* La2Ti2O7 (P21): DFT-r2SCAN static permittivity 59.7 [measured: static permittivity = 47 (ceramic, at 7.8 GHz)]
* Ba$_4$Al$_6$O$_{12}$Se (I-43m): DFT-PBEsol static permittivity 8.1
* K2PbCl4 (C2/m): DFT-PBEsol static permittivity 10.3
* RbYS$_2$ (R-3m): DFT-PBEsol static permittivity 12.0
* MgCdHg2S4 (Pmm2): DFT-PBEsol (remark: doubtful) static permittivity 14.5
* CaGa$_2$GeO$_6$ (R-3): DFT-PBEsol static permittivity 11.0
* RbMgCuTe$_2$ (I-4m2): DFT-PBEsol static permittivity 11.5
* Li$_4$UO$_5$ (I4/m), ε$_{biax}$ = +2.25% in the (001) plane: DFT-PBEsol static permittivity 18.4
* barium tetragermanate (P321), ε$_{biax}$ = -0.8% in the (11-20) plane: DFT-r2SCAN static permittivity 10.6
* MgNbFeAl (F-43m): DFT-PBEsol (remark: doubtful) static permittivity 68.8
* wolframite-type MgWO4 (P2/c), -0.75% uniaxial strain along [100]: DFT-PBEsol static permittivity 13.6 [measured: unstrained MgWO4 (P2/c): static permittivity = 18 (298 K, component eps11, 5-500 kHz)]
* C$_6$H$_4$F$_4$Br$_2$Bi$_2$ (P-1): r²SCAN+D3(BJ)-ATM (remark: doubtful) static permittivity 4.1
* CsRbH$_2$ (P4/mmm), ε$_{biax}$ = -2.4% in the (110) plane: DFT-PBEsol static permittivity 12.1
* C$_2$H$_8$AtN (C2/m): r²SCAN+D4 static permittivity 4.5
* Sr$_2$Zr$_3$O$_8$ (C2/m): DFT-PBEsol static permittivity 16.5
* Rb$_2$Pt$_3$S$_4$ (Fmmm), ε$_{biax}$ = -2% in the (001) plane: DFT-PBEsol static permittivity 10.0
* delta-vanadium oxyphosphate: DFT-r2SCAN static permittivity 10.7
* MgB$_2$S$_4$ (I4/m): DFT-PBEsol static permittivity 14.1
* KTlO (C2/m), uniaxial strain ε = -3.6% along [010]: DFT-PBEsol static permittivity 10.1
* LaYScAlO$_6$ (R3), ε$_{biax}$ = +0.8% in the (0001) plane: DFT-PBEsol static permittivity 25.1
* CsBiSSe (R3m): DFT-PBEsol static permittivity 33.6
* MgPbSSe (P-6m2), ε$_{biax}$ = +0.8% in the (0001) plane: DFT-PBEsol (remark: doubtful) static permittivity 36.1
* sodium monouranate (Pbam), shear strain of +4.5% between the [100] and [010] directions: DFT-r2SCAN static permittivity 10.3
* AgF2H (R-3m), at 8 GPa: DFT-PBEsol static permittivity 9.6
* CaZnSe$_2$ (I-42d): DFT-PBEsol static permittivity 16.7
* hexagonal lanthanum(III) oxide, uniaxial strain ε = +1% along [11-20]: DFT-PBEsol static permittivity 26.5 [measured: unstrained La2O3 (P-3m1): static permittivity = 30 (approximate)]
* LiHfCoGe (F-43m): DFT-PBEsol static permittivity 31.8
* Ca$_2$Ti$_2$SnO$_8$ (C2/m): r²SCAN+D3(BJ)-ATM static permittivity 25.5
* InAlO$_3$ (R3c): DFT-r2SCAN static permittivity 12.9
* ZnSnCl$_6$ (P312): DFT-PBEsol (remark: doubtful) static permittivity 18.3
* vacancy-ordered double perovskite caesium hexachloroplatinate: DFT-PBEsol static permittivity 5.6
* rock-salt rubidium fluoride, uniaxial strain ε = -2% along [110]: DFT-PBEsol static permittivity 6.9 [measured: unstrained RbF (Fm-3m): static permittivity = 6.48 (290 K)]